Compound & Symmetry & System & Functional & Remark & Result \\
\hline
GeS$_{2}$ & Ibam, orthorhombic & - & r2SCAN+rVV10 & - & LTC in the direction of easiest heat flow at 300 K from the phonon Boltzmann equation at the r2SCAN level 18.79 W/m-K \\
MgPt$_{3}$O$_{6}$ & Cmmm, orthorhombic & - & r2SCAN meta-GGA & - & LTC in the direction of easiest heat flow at 300 K from the phonon Boltzmann equation at the r2SCAN level 38.53 W/m-K \\
CuPt-ordered Ga$_{0.5}$Al$_{0.5}$As & R3m, rhombohedral & - & r2SCAN meta-GGA & - & LTC in the direction of easiest heat flow at 300 K from the phonon Boltzmann equation at the r2SCAN level 46.33 W/m-K \\
ST12 Ge & - & - & r2SCAN meta-GGA & - & LTC in the direction of easiest heat flow at 300 K from the phonon Boltzmann equation at the r2SCAN level 19.35 W/m-K \\
ZnGaPS & Pmn21 & temperature: 300 & r2SCAN meta-GGA & - & LTC in the direction of easiest heat flow at 300 K from the phonon Boltzmann equation at the r2SCAN level 32.98 W/m-K; isotropic average of the lattice thermal conductivity tensor at 300 K without isotopic disorder (phonon Boltzmann equation, r2SCAN meta-GGA) 32.57 W/m-K; four-phonon (4ph) share of scattering among the phonons responsible for heat transport at 300 K from the Peierls–Boltzmann equation in r2SCAN 10.9 %; mean free path above which phonons carry half of the heat at 300 K (Boltzmann transport, r²SCAN) 545.2 nm; a-axis lattice thermal conductivity at 300 K (r2SCAN, phonon BTE) 32.98 W/m-K; component of the lattice thermal conductivity tensor along b at 300 K (DFT-r2SCAN, BTE) 29.57 W/m-K \\
β-Li$_{5}$AlO$_{4}$ & - & - & r2SCAN meta-GGA & - & LTC in the direction of easiest heat flow at 300 K from the phonon Boltzmann equation at the r2SCAN level 10.39 W/m-K \\
MgIn$_{2}$N$_{2}$ & R$\bar{3}$m, rhombohedral & - & r2SCAN meta-GGA & - & LTC in the direction of easiest heat flow at 300 K from the phonon Boltzmann equation at the r2SCAN level 9.90 W/m-K \\
SiPN$_{3}$ & P2$_{1}$, monoclinic & - & r2SCAN meta-GGA & - & LTC in the direction of easiest heat flow at 300 K from the phonon Boltzmann equation at the r2SCAN level 118.31 W/m-K \\
Sr$_{2}$Y$_{2}$O$_{5}$ & Pbam, orthorhombic & - & r2SCAN meta-GGA & - & LTC in the direction of easiest heat flow at 300 K from the phonon Boltzmann equation at the r2SCAN level 2.93 W/m-K \\
orthorhombic perovskite NaSbO$_{3}$ & - & - & r2SCAN meta-GGA & - & LTC in the direction of easiest heat flow at 300 K from the phonon Boltzmann equation at the r2SCAN level 8.88 W/m-K \\
hexagonal YGaO$_{3}$ & P6$_{3}$cm, hexagonal & - & r2SCAN meta-GGA & - & LTC in the direction of easiest heat flow at 300 K from the phonon Boltzmann equation at the r2SCAN level 14.72 W/m-K; relative increase in r²SCAN κ$_{lat}$ at T = 300 K on removing phonon-isotope scattering 1.0 % \\
MgZn$_{2}$O$_{3}$ & Cmc2$_{1}$, orthorhombic & - & r2SCAN meta-GGA & - & LTC in the direction of easiest heat flow at 300 K from the phonon Boltzmann equation at the r2SCAN level 29.59 W/m-K \\
BaZnOTe & P6$_{3}$mc, hexagonal & - & r2SCAN meta-GGA & - & LTC in the direction of easiest heat flow at 300 K from the phonon Boltzmann equation at the r2SCAN level 5.35 W/m-K \\
DyMoO4Br & P-1 & - & r2SCAN meta-GGA & - & LTC in the direction of easiest heat flow at 300 K from the phonon Boltzmann equation at the r2SCAN level 1.14 W/m-K \\
cubic BaSnO3 & Pm-3m & - & r2SCAN+rVV10 & - & LTC in the direction of easiest heat flow at 300 K from the phonon Boltzmann equation at the r2SCAN level 9.09 W/m-K \\
Bi$_{2}$GeO$_{5}$ & Cmc2$_{1}$, orthorhombic & - & r2SCAN meta-GGA & - & LTC in the direction of easiest heat flow at 300 K from the phonon Boltzmann equation at the r2SCAN level 1.90 W/m-K \\
27R-SiC & R3m & - & r2SCAN meta-GGA & - & LTC in the direction of easiest heat flow at 300 K from the phonon Boltzmann equation at the r2SCAN level 398.86 W/m-K; relative increase in r²SCAN κ$_{lat}$ at T = 300 K on removing phonon-isotope scattering 12.8 % \\
SrGa4O7 & C2/c & - & r2SCAN meta-GGA & - & LTC in the direction of easiest heat flow at 300 K from the phonon Boltzmann equation at the r2SCAN level 6.42 W/m-K \\
CdBeSe$_{2}$ & I$\bar{4}$2d, tetragonal & temperature: 300 & r2SCAN meta-GGA & - & LTC in the direction of easiest heat flow at 300 K from the phonon Boltzmann equation at the r2SCAN level 7.51 W/m-K; isotropic average of the lattice thermal conductivity tensor at 300 K without isotopic disorder (phonon Boltzmann equation, r2SCAN meta-GGA) 7.30 W/m-K; four-phonon (4ph) share of scattering among the phonons responsible for heat transport at 300 K from the Peierls–Boltzmann equation in r2SCAN 10.3 %; mean free path above which phonons carry half of the heat at 300 K (Boltzmann transport, r²SCAN) 158.5 nm; a-axis lattice thermal conductivity at 300 K (r2SCAN, phonon BTE) 7.51 W/m-K; component of the lattice thermal conductivity tensor along b at 300 K (DFT-r2SCAN, BTE) 7.51 W/m-K \\
CuHg$_{2}$InSe$_{4}$ & I$\bar{4}$2m, tetragonal & temperature: 300, grain: 20 & r2SCAN+rVV10 & without scattering by electrons & LTC in the direction of easiest heat flow at 300 K from the phonon Boltzmann equation at the r2SCAN level 1.17 W/m-K; isotropic average of the lattice thermal conductivity tensor at 300 K without isotopic disorder (phonon Boltzmann equation, r2SCAN meta-GGA) 1.03 W/m-K; a-axis lattice thermal conductivity at 300 K (r2SCAN, phonon BTE) 1.17 W/m-K; component of the lattice thermal conductivity tensor along b at 300 K (DFT-r2SCAN, BTE) 1.17 W/m-K; lattice contribution to the c-axis thermal conductivity at 300 K from Boltzmann transport theory at the r2SCAN level 0.74 W/m-K \\
ordered AgIn$_{0.5}$Ga$_{0.5}$Te$_{2}$ & I$\bar{4}$, tetragonal & - & r2SCAN meta-GGA & - & LTC in the direction of easiest heat flow at 300 K from the phonon Boltzmann equation at the r2SCAN level 1.72 W/m-K; relative increase in r²SCAN κ$_{lat}$ at T = 300 K on removing phonon-isotope scattering 0.35 % \\
Ag$_{2}$MgSiSe$_{4}$ & Pc, monoclinic & temperature: 300 & r2SCAN meta-GGA & - & LTC in the direction of easiest heat flow at 300 K from the phonon Boltzmann equation at the r2SCAN level 0.46 W/m-K; isotropic average of the lattice thermal conductivity tensor at 300 K without isotopic disorder (phonon Boltzmann equation, r2SCAN meta-GGA) 0.44 W/m-K; four-phonon (4ph) share of scattering among the phonons responsible for heat transport at 300 K from the Peierls–Boltzmann equation in r2SCAN 31.1 %; mean free path above which phonons carry half of the heat at 300 K (Boltzmann transport, r²SCAN) 15.9 nm; a-axis lattice thermal conductivity at 300 K (r2SCAN, phonon BTE) 0.44 W/m-K; component of the lattice thermal conductivity tensor along b at 300 K (DFT-r2SCAN, BTE) 0.40 W/m-K \\
CaHgZn$_{2}$S$_{4}$ & I$\bar{4}$2m, tetragonal & - & r2SCAN meta-GGA & - & LTC in the direction of easiest heat flow at 300 K from the phonon Boltzmann equation at the r2SCAN level 1.88 W/m-K \\
MgCrO$_{4}$ & Cmcm, orthorhombic & - & r2SCAN meta-GGA & - & LTC in the direction of easiest heat flow at 300 K from the phonon Boltzmann equation at the r2SCAN level 13.33 W/m-K \\
defect chalcopyrite HgAl$_{2}$Te$_{4}$ & - & - & r2SCAN meta-GGA & - & LTC in the direction of easiest heat flow at 300 K from the phonon Boltzmann equation at the r2SCAN level 1.87 W/m-K \\
Cu$_{2}$ZnGeTe$_{2}$S$_{2}$ & C2, monoclinic & - & r2SCAN+rVV10 & - & LTC in the direction of easiest heat flow at 300 K from the phonon Boltzmann equation at the r2SCAN level 7.19 W/m-K \\
schafarzikite-type MgSb$_{2}$O$_{4}$ & - & - & r2SCAN meta-GGA & - & LTC in the direction of easiest heat flow at 300 K from the phonon Boltzmann equation at the r2SCAN level 6.28 W/m-K \\
alpha-Zn$_{2}$V$_{2}$O$_{7}$ & C2/c, monoclinic & - & r2SCAN meta-GGA & - & LTC in the direction of easiest heat flow at 300 K from the phonon Boltzmann equation at the r2SCAN level 2.76 W/m-K \\
CsYZnTe$_{3}$ & Cmcm, orthorhombic & - & r2SCAN+rVV10 & - & LTC in the direction of easiest heat flow at 300 K from the phonon Boltzmann equation at the r2SCAN level 1.95 W/m-K \\
ordered CuGaTe$_{0.5}$S$_{1.5}$ & C2, monoclinic & - & r2SCAN meta-GGA & - & LTC in the direction of easiest heat flow at 300 K from the phonon Boltzmann equation at the r2SCAN level 8.58 W/m-K \\
ZnAlAsS & R3m, rhombohedral & - & r2SCAN+rVV10 & - & LTC in the direction of easiest heat flow at 300 K from the phonon Boltzmann equation at the r2SCAN level 19.95 W/m-K \\
PbSnO$_{3}$ & R$\bar{3}$, rhombohedral & - & r2SCAN+rVV10 & - & LTC in the direction of easiest heat flow at 300 K from the phonon Boltzmann equation at the r2SCAN level 11.88 W/m-K \\